When Mg3SnBr6Cl2 [P-3m1] is calculated with an independent-particle absorption spectrum (r2SCAN+rVV10, shifted to G0W0's gap), the birefringence at 230 nm is 0.046, the refractive index at 230 nm is 2.49 and the calculated height of the onset of absorption above the band gap is 0.46 eV.
As measured, O2Sn (P42/mnm) has a cohesive energy of 1381.1 kJ/mol (standard enthalpy of atomisation at 298 K). As measured, O2Sn (phase not stated) has a density of 6950 kg/m³, or 6.95 g/cm³ (tetragonal). When anatase-type O2Sn is calculated with r2SCAN+rVV10, the density is 6.18 g/cm³, the energy above competing phases is 103 meV/atom and the cohesive energy is 4.90 eV/atom.
We ran HSE06 hybrid DFT on NaZnP [P63/mmc] and found that its net moment is 0.00 μB per atom.
When Ge4NaRb3 [P-4m2, #115] is calculated with r2SCAN meta-GGA, the energy of formation is -0.15 eV per atom.
We ran r2SCAN meta-GGA on Na2Se2Zn [I-42d, #122] and found that its energy of formation is -1.11 eV per atom.
We ran HSE06 hybrid DFT on Ba2MgPdH6 [Fm-3m] and found that its net moment is 0.00 μB per atom.
When N3NbOSr3 [R3m, #160] is calculated with r2SCAN+rVV10, the density is 5.04 g/cm³, the energy above competing phases is 148 meV/atom and the cohesive energy is 5.35 eV/atom.
When B2F8Mg [P1, #1] is calculated with HSE06 hybrid DFT, the calculated band gap is 10.70 eV.
When AgBiSCl2 [Cmcm] is calculated with r2SCAN meta-GGA, the electronic permittivity by r2SCAN is 6.53.
We ran r2SCAN meta-GGA on SrAs2O6 [P-31m] and found that its volume is 12.5 Å³ per atom.
We ran r2SCAN with independent particles and HSE06's gap, at 589 nm on H2K2Pd [Fdd2, #43] (gap: HSE06, wavelength: 589, thickness: 500) and found that its refractive index at 589 nm, if that lies below the direct gap is 2.37 and its birefringence at 589 nm, if that lies below the direct gap is 0.780.
When BiHgK [P6_3/mmc, #194] is calculated with r2SCAN+rVV10, the calculated band gap is 0.00 eV.
In the lab, Ca2Si (Pnma) shows a band gap of 0.9 eV (298 K, from conductivity slope or optical absorption edge, not stated which). When Ca2Si [Fm-3m, #225] (start: r²SCAN) is calculated with GW (G0W0 from r2SCAN), the calculated band gap is 1.27 eV.
When AuKSe [Cmcm, #63] is calculated with HSE06 hybrid DFT, the calculated band gap is 2.80 eV.
When Bi2O2S [Cmce, #64] is calculated with r2SCAN+rVV10, the volume is 17.6 Å³ per atom.
When BS2Tl [R-3m, #166] is calculated with r2SCAN+rVV10, the energy of formation is -0.56 eV per atom.
We ran a learned potential, Reuss's bound at 300 K, on a structure that the potential relaxed and DFT didn't on Ga3HMo2Ti3 [P6_3/mcm, #193] and found that its Reuss bulk modulus at 300 K by a learned potential is 155.4 GPa.
We ran an optimally tuned hybrid with spin-orbit coupling on BiCsF6K2 [Pmmm, #47] and found that its calculated band gap is 7.45 eV.
We ran r2SCAN meta-GGA on CsF6Ir [R-3, #148] and found that its net moment is 0.00 μB per atom.
We ran r2SCAN, of the electrons alone, at long wavelengths on Ba5Ge2S19Zr5 [P2_1, #4] and found that its refractive index is 2.795 and its birefringence is 0.033.
When As4GeTe7 [P-3m1, #164] is calculated with GW (G0W0 from r2SCAN), the calculated band gap is 0.30 eV.
We ran HSE06 hybrid DFT on Al3BS6 [P1, #1] and found that its volume is 19.4 Å³ per atom.
When spinel Al2CdO4 (temperature: 300, carriers: holes, doping: 19) is calculated with AMSET in r2SCAN with spin-orbit coupling, the Seebeck coefficient with 10¹⁹ holes per cm³ at 300 K by AMSET is 502 μV/K.
We ran r2SCAN meta-GGA on Mg2RhB6 [Cmmm] and found that its density is 4.27 g/cm³, its energy above competing phases is 33 meV/atom, its cohesive energy is 5.38 eV/atom and its states at Fermi level is 0.13 per eV per atom.
When Ba2GeO6Po [Fm-3m, #225] is calculated with HSE06 hybrid DFT, the calculated band gap is 2.61 eV.
We ran r2SCAN+rVV10 on RbSb2 [C2/m, #12] and found that its volume is 40.0 Å³ per atom.
We ran r2SCAN meta-GGA on IrRu [R-3m, #166] and found that its energy of formation is -0.01 eV per atom.
When HRbTe [P-3m1, #164] is calculated with r2SCAN meta-GGA, the shear modulus is 4 GPa and the Young's modulus is 10.6 GPa.
When P5Y [P2_1/m, #11] (temperature: 300, bands: hse06, carriers: holes, doping: 19) is calculated with r2SCAN's bands fitted to HSE06's (with spin-orbit coupling), the band gap of the bands used, in HSE06 with spin-orbit coupling is 0.70 eV.
We ran r2SCAN+rVV10 on ClNbO4 [P2_1, #4] and found that its volume is 14.3 Å³ per atom.
We ran GGA-PBEsol on HPt5Th3 [P-62m, #189] and found that its net moment is 0.00 μB per atom.
When LaTiVO6 [Cm] is calculated with HSE06 hybrid DFT, the calculated least direct gap is 3.53 eV.